DFT results

Crystal & Symmetry & Functional & Result \\
\hline
Sr2Ni2Au & Immm & DFT-r2SCAN & N(E_F) including spin-orbit coupling 0.51 per eV per atom \\
Ra2PuSnO6 & Fm-3m & r2SCAN+U & depth of the other spin channel's band edge below the valence band maximum 1.04 eV; energy separation between the spin-up and spin-down conduction band minima 1.14 eV \\
Zr2Pd2Ga3 & C2/m & DFT-r2SCAN & first-neighbor distance r(Pd–Ga) 2.53 Å; closest Ga–Ga contact distance 2.56 Å; first-neighbor distance r(Zr–Ga) 2.79 Å \\
Ta8NbMo2 & C2/m & DFT-r2SCAN & ρλ along the worst axis 9.17 ×10⁻¹⁶ Ω m² \\